DFT results

crystal & case & functional & remark & result \\
\hline
InGaZnO$_{4}$ (amorphous, low density, 5.24 g/cm³) & Zn atom (neighbours O at 1.84, 1.86, 2.07 and 2.13 Å; nearest metal Zn at 3.13 Å; 2.41 Å from the defect) at interstitial H (charge +1; as a hydroxyl; nearest metals Zn at 2.4 Å, Zn at 2.5 Å, In at 2.7 Å, Ga at 3.5 Å and In at 3.6 Å) & HSE06 ΔSCF on r²SCAN geometries & not checked against measurements; a learned potential made the glass; without the cell's charged background, about 0.2 eV higher per unit of positive charge & core-level Zn 2p binding-energy shift (relative to its element's mean in the defect-free film) -0.10 eV \\
Mo_2 on the α-cristobalite SiO$_{2}$(101) surface, surface F concentration 4.9 nm⁻² & unreacted adsorbed state & DFT-PBEsol & the same calculation in r2SCAN+rVV10 missed its lab check & energy of the heaped or upright form less the flat-lying form 0.08 eV \\
clean Ru(0001) surface & reaction Hf(MeCp)2Me(OMe) → C14H19HfO* + H* (by C-H scission; Hf(MeCp)2Me(OMe) = methoxo(methyl)bis(methylcyclopentadienyl)hafnium) at a full inhibitor layer of butanethiol (bound by BuSH → C4H9S* + ½ H2; 5.7 per nm²), 1.57 nm² periodic slab, gas held at 10 Pa & transition-state theory on r²SCAN+rVV10 & not checked against measurements; a surface atom is drawn up, over an unknown barrier; from a constrained structure, not a true saddle; the inhibitors move aside, over an unknown barrier; with estimated vibrations & log10 of the prefactor of the reaction from the adsorbed state in s⁻¹ (250 °C) 10.5; log10 of the rate constant of the reaction from the adsorbed state in s⁻¹ (250 °C) -51.5 \\
EtCOOH adsorbed on TiN(111), with a full layer of O in the places of the next N & not dissociated, surface concentration 1.08E14 cm-2 & r²SCAN+rVV10 & an idealized termination; at best metastable, as a reacted form is lower in r2SCAN+rVV10; a bond of the surface opens & deformation energy of the surface 1.47 eV; deformation energy of the adsorbate 0.25 eV; interaction energy of the deformed adsorbate and surface -2.56 eV; nonlocal dispersion term of the adsorption energy -0.15 eV \\
rutile TiO$_{2}$ with 1 Ti replaced by La and 1 by Ta in a supercell of 8 formula units & stress-free P1 phase, most stable arrangement tested, ideal rutile frame with a ≤ b, single-domain state at fixed strain and 0 K & DFT (LDA) & the same calculation in r2SCAN+rVV10 missed its lab check; the rutile cell is partly reconstructed; the cell is polar, so this may be a frozen ferroelectric's response; undoped rutile TiO2 comes out much too soft & mean static permittivity 37.1; static permittivity along a 32.6; static permittivity along b 29.3; static permittivity along c 49.3 \\
C2H5 adsorbed on bare Cu(111) & coverage 1.14 per nm², intact & vdW-DF2 & the same calculation in r2SCAN+rVV10 missed its lab check & adsorption energy (negative if bound) -0.98 eV \\
fluorinated monoclinic HfO2(001), with 7.6 bridging F per nm² & recoil ejection of F from the surface, momentum imparted along the outward normal to the topmost atom, F, held to the surface by 2 F-Hf bonds, 1.06 nm² surface cell at 0 K & r²SCAN+rVV10 on r²SCAN geometries & not checked against measurements & frozen-atom removal energy (to take neutral F far away with every atom frozen) 7.41 eV \\
Si & Al–vacancy defect pair (Al$_{\mathrm{Si}}$–v$_{\mathrm{Si}}$), spin-1/2 defect with charge 0, near-C_2h configuration & r²SCAN on HSE06 geometries & sensitive to the k-mesh & net spin on all the Al atoms 0.00 electrons; net spin on all the Si atoms 1.00 electrons \\